A N–Al defect pair (NSi–AlSi) in diamond cubic elemental silicon (space group Fd-3m, #227) (charge -1, spin 1/2, about Cs symmetry, nucleus: Si with 4 Si at 2.36 Å, 5.87 Å from the atom with the most spin) was studied in PBEsol on HSE06 geometries (remark: the isotropic part lacks core polarization), where its A_iso(²⁹Si) equals -18.9 MHz and its axial spin-dipolar term b of the ²⁹Si A-tensor (A∥ = a_iso + 2b) equals -1.73 MHz.